## Pd5HgP (P4/mmm), neutral Hg vacancy, 28-atom cell
r2SCAN+SOC results
density of states within about 0.4 eV of the Fermi level: 0.480 states/eV per atom

## La2PdCu3Ge4 (P-4m2), neutral Va(Cu) defect (5-fold site), calculated in a cell of 30 atoms
HSE06 results
density of states within about 0.4 eV of the Fermi level: 0.362 states/eV per atom

## CaGe2 (calcium digermanide) (P-3m1), neutral Va(Ge) defect (site 2 of 4), calculated in a cell of 36 atoms
HSE06 results
density of states within about 0.4 eV of the Fermi level: 0.154 states/eV per atom

## SrYPt2P2 (P-3m1)
PBEsol results
density of states within about 0.4 eV of the Fermi level: 0.350 states/eV per atom